Simulation summary

hydroxylated (-111) face of monoclinic-phase HfO2 bearing 2.3 terminal and 2.3 bridging OH groups per square nanometer, surface Hf atom (bonded to 6 O, and to N of the adsorbate; 1.9 Å below the adsorbate-free surface's top heavy atom) beside the adsorbed product of the step OH* + aniline → NHPh* + H2O, θ = 0.76 nm⁻² by r2SCAN ΔSCF on r2SCAN+rVV10 geometries (remark: its lab check passed, but had no case like this; the product may have lower forms; less sure for a transition metal in a compound) -> core-level Hf 4f7/2 binding-energy shift (relative to the substrate's own line) -0.31 eV, initial-state part of the Hf 4f7/2 shift (relative to the substrate's own line) -0.28 eV, final-state (screening) part of the Hf 4f7/2 shift (relative to the substrate's own line) -0.03 eV